{"formula": "MgYAu₂Cd₂", "sg": "P3̄m1, trigonal", "xc": "AM05", "energy of formation [eV per atom]": -0.48}
{"formula": "Nb3TiC4", "sg": "Cmmm", "xc": "vdW-DF3-opt1", "energy of formation [eV per atom]": -0.76}
{"formula": "Sr₂Al₃Zn", "sg": "R3̄m, rhombohedral", "xc": "rSCAN", "remark": "doubtful: it includes the strain energy of another functional's geometry", "energy of formation [eV per atom]": -0.26}
{"formula": "ordered CsNa₀.₅Li₀.₅Te₀.₇₅Se₀.₂₅", "sg": "Fmm2, orthorhombic", "xc": "DFT-PBEsol", "energy of formation [eV per atom]": -1.06}